Simulation summary

CdHg$_{2}$MgTe$_{4}$ in I-42m, tetragonal, Zn dopant on a Hg site (ZnHg), 1 in every 8 substituted; r2SCAN; lattice constant a: 6.523 Å; lattice parameter c: 12.98 Å; mean distance between the dopant and its 4 nearest neighbours: 2.679 Å; atomic volume change ΔΩ/Ω$_{0}$: -1.340 %
NaLuSe2 in R-3m, (11-20) surface, 10.0 Å film; HSE06; surface energy: 0.77 J/m2
Cd6Te3S2Se in Cm; LDA; harmonic mean of the directional hole effective masses: 0.134 m_0
2H-tin(IV) sulfide, Be dopant on a Sn site (BeSn), 1 in every 9 substituted; rVV10 (remark: doubtful); cell spin magnetic moment: 0.105 Bohr magnetons; maximum atom-resolved spin moment: 0.012 Bohr magnetons
Fe$_{6}$Ge$_{6}$Mn in P6/mmm, hexagonal, (10-11) surface plane, slab thickness = 3.8 Å; r2SCAN; magnetization M: 1.39 μ_B/atom
Au$_{6}$SiSr in R-3m, rhombohedral, (11-20) surface plane, slab thickness = 10.1 Å; r2SCAN+SOC; electronic density of states near the Fermi level (within about 0.2 eV): 0.288 states/eV per atom
Ag$_{3}$SiTe$_{4}$ in I-42m, tetragonal; r2SCAN; lattice constant a: 6.255 Å; lattice parameter c: 12.49 Å; crystallographic density D$_{x}$: 5.860 g cm⁻³; average nearest-neighbour interatomic distance: 2.624 Å; minimum interatomic distance: 2.538 Å
BaGe$_{2}$Rh$_{3}$ in P6/mmm, hexagonal, Al dopant on a Ge site (AlGe), 1 in every 12 substituted; HSE06; electronic density of states near the Fermi level (within about 0.4 eV): 0.288 states/eV per atom